Computed values

Within HISS, the (Ca$_{\mathrm{Ga}}$ + P$_{\mathrm{N}}$) complex in wurtzite GaN (total spin moment of 1 μB in the +2 charge state and 0 μB in the +1 charge state, with a metastable structure in the +1 charge state) (remark: it has rearranged away from the named sites; one charge is never the lowest (negative U); such values missed their lab check) is found to have a spectral width of the emission at T = 0 K (e⁻ capture, initial q = +2) of 0.42 eV. Within RPBE on r2SCAN geometries, Rh$_{\mathrm{Si}}$ in MoSi$_{2}$ [#139] (element-rich limits at μ$_{i}$ = μ$_{i}$(pure element) or where a vacancy formation energy reaches zero, other compounds neglected) (remark: not checked against measurements; may not be converged with the cell's size) is found to have a dissolution energy of Rh from bulk Rh (Mo-rich) of 1.70 eV and a dissolution energy of Rh from bulk Rh (Si-rich) of 2.39 eV.